Computed values

H2OSe (Pca21), 4.5 GPa / HSE06+BSE / refractive index at 589 nm with excitons: 2.464
MgNbO6Sr2 (C2/m), +1.5% (001) biaxial strain / r²SCAN / volume: 13.0 Å³ per atom